Compound; Symmetry; System; Theory; Remark; Result
indium monophosphide (InP); -; Ga_P center, charge 0, spin 1, about C3v symmetry, nucleus: In with 1 Ga at 2.54 Å and 3 P at 2.57 Å, 2.54 Å from the atom with the most spin; r²SCAN on HSE06 geometries; "the ground state is unsure; the isotropic part lacks core polarization; in a test radical the isotropic part was over 25% off the all-electron value"; "indium-115 isotropic HFC constant -90.4 MHz; ¹¹⁵In dipolar hyperfine coupling T (A∥ = A_iso + 2T) -2.03 MHz"
a-InGaZnO4 with OH (reconstructed), OH → F at 6.9 nm⁻²; -; recoil ejection of GaF from the surface, kick along the outward normal to the group GaF as a whole with ligands that it shared with its neighbours, which has 3 Ga-O, 1 Ga-F and 1 F-In bonds to the surface and whose Ga lies 1.70 Å below the highest atom, 1.16 nm² cell at 0 K, one trajectory after a recoil of 14.17 eV; r²SCAN molecular dynamics; a learned potential made the glass; "off-normal angle of the GaFO trajectory as it gets clear of the surface 44 degrees; in-plane translational energy of GaFO on leaving the surface 0.60 eV; ro-vibrational KE of GaFO upon detachment from the surface 0.36 eV; slab kinetic energy as GaFO clears the surface 2.36 eV; max. displacement in the slab as the GaFO group gets clear 0.90 Å"
bare Cu(111) slab; -; one impact of a neutral 50 eV Ar atom, 55° off normal, 0 K slab, initial line of flight 1.03 and 1.82 Å from two outermost-layer Cu atoms; r²SCAN molecular dynamics; one trajectory, not a mean; "maximum depth d_max of Ar below the topmost host atom (negative above it) -1.18 Å; closest approach d_min of the incident particle to any Cu atom 1.44 Å; maximum recoil energy E_r,max of Cu slab atoms 9.90 eV"
gas-phase reaction [Ca(OMe)2]2 → 2 Ca(OMe)2; -; -; PBE0-D3(BJ); not checked against measurements; ΔS of reaction at T = 298 K and p = 1 bar 169 J/(mol K)
tungsten hemicarbide (W2C); P-31m; vacancy-assisted yttrium migration, W-site substitutional–vacancy pair, vacancy also on the W site; RPBE on r²SCAN geometries; the same calculation in r2SCAN missed its lab check; Q at fixed vacancy concentration 2.85 eV
4H-SiC; P63mc; N on C's site next to N on C's site, in its lowest form at each charge; HSE06 hybrid DFT; "the pair may not be bound; one charge is only metastable; not checked against measurements"; "charge-state transition level (+1/+2) referenced to the VBM 2.80 eV; pressure coefficient of ε(+2/+1) − E_V 4 meV/GPa; pressure coefficient of E_C − ε(+2/+1) -2 meV/GPa"
non-crystalline In–Ga–Zn oxide with [In]:[Ga]:[Zn] = 1:4:1; -; "O atom (neighbours Ga at 1.80 Å (which has 3 O), Ga at 1.95 Å (5 O), Zn at 1.95 Å (4 O); 2.7 Å from the defect) at an O vacancy (charge +2; the missing O was bonded to 1 In, 1 Ga and 1 Zn; nearest metals Ga at 2.4 Å, Zn at 2.6 Å, In at 2.6 Å, Ga at 2.8 Å and Ga at 2.9 Å)"; LAK with a full core hole on r²SCAN geometries; "such values missed their lab check; a learned potential made the glass"; "O K-edge XAS onset shift vs. the same atom in the defect-free structure -1.46 eV; defect-induced shift of the same atom's O K-edge absorption centroid -0.15 eV"
tetragonal strontium titanium trioxide; I4/mcm; Mg_Ti–Vac_O center, charge +1, spin 1/2, on the O site with 4 Sr and 2 Ti at a mean 2.49 Å, about C1 symmetry, nucleus: Mg with 5 O at 1.94 to 2.01 Å, part of the defect, 4.21 Å from the atom with the most spin; HSE06 hybrid DFT; "this charge is never the stable one; some of the distortion may be the host's own; the isotropic part lacks core polarization"; "isotropic HFCC of magnesium-25 -0.01 MHz; anisotropic ²⁵Mg hyperfine coupling constant b (A∥ = a + 2b) -0.05 MHz"
SnAu; P63/mmc; NiAs prototype, [0001] tensile loading, all other stresses zero; r2SCAN meta-GGA; -; "bond length d of the most stretched Au–Au pair at a tensile strain of 7.5% 3.014 Å; bond length d of the most stretched Au–Au pair at a tensile strain of 10% 3.084 Å"
gallium mononitride (GaN); -; Cd_Ga–Mg_Ga center, spin-polarized, total moment 1 μB at charge state -1 and 0 μB at charge state -2; DD-r²SCAN; "the pair isn't bound at some charges; such values missed their lab check"; "photon energy of vertical emission on electron capture at charge -1, if radiative 1.72 eV; vertical optical transition energy for electron ionization at q = -2 2.75 eV; E_em for hole capture at q = -2 (vertical, if radiative) 0.94 eV; vertical photoionisation energy for hole release from charge state -1 1.97 eV"
ordered Hf0.5Zr0.5O2; Pc; Mg_Hf–H_i center, spin-polarized, total moment 1 μB at charge state -2 and 0 μB at charge state -3; HSE06 hybrid DFT; "one charge is never the lowest (negative U); the pair isn't bound at some charges; one vibration describes it poorly; the host also self-traps holes; such barriers missed their lab check, and real ones can be far lower"; classical hole capture barrier at charge -3 from the configuration coordinate diagram 0.38 eV
amorphous In-Ga-Zn oxide (In:Ga:Zn = 1:3:6); -; O atom (bonded to 1 Ga and 2 Zn at 1.81 to 1.94 Å), defect-free, quenched sample 7; r²SCAN with semicore states; "such values missed their lab check; a learned potential made the glass"; C_Q (e²qQ/h) of ¹⁷O 4.31 MHz